Calculated properties

HSE06 with spin–orbit coupling predicts that holes in MgTiRhAl (F-43m) has a largest ratio of power factor to scattering time at 300 K of 66 ×10¹⁰ W/(m K² s), a largest ratio of power factor to scattering time at 600 K of 130 ×10¹⁰ W/(m K² s) and a largest ratio of power factor to scattering time at 900 K of 160 ×10¹⁰ W/(m K² s).
HSE06 with spin–orbit coupling gives hole-type charge carriers in aluminum antimonate (AlSbO4) (Cmmm, No. 65) a largest ratio of power factor to scattering time at 300 K of 4.7 ×10¹⁰ W/(m K² s), a largest ratio of power factor to scattering time at 600 K of 13 ×10¹⁰ W/(m K² s) and a largest ratio of power factor to scattering time at 900 K of 23 ×10¹⁰ W/(m K² s).
r²SCAN predicts that Ba3C3IrN3 (P63/m, No. 176) has an electronic dielectric constant of 5.61, a lattice contribution to the static dielectric constant of 7.77, a refractive index of 2.37, a double refraction of 0.189, a sub-gap reflectivity R of 0.165 and an electronic polarizability α_e of 31.2 Å³ per formula unit.
HSE06 with spin–orbit coupling gives hole-type charge carriers in Cd2GeP4Si (I-4, No. 82) a thermopower at 300 K for a doping level of 1e+18 cm⁻³ of 421 μV/K, a thermopower at 300 K for a doping level of 1e+19 cm⁻³ of 247 μV/K, a thermopower at 300 K for a doping level of 1e+20 cm⁻³ of 140 μV/K and a thermopower at 300 K for a doping level of 1e+21 cm⁻³ of 63 μV/K.